ordered Pb2CdTe0.5Se2.5 (C2, No. 5) was studied in DFT-PBEsol, where its mixing energy relative to Pb2CdSe3 and Pb2CdTe3 in the Immm structure equals 7.158 meV per atom.